Task: estimate the r2SCAN result for Cd₃Zn₃Se₂Te₄ (space group Pm, #6).
Answer: average bond length from Se to its 4 closest atoms 2.616 Å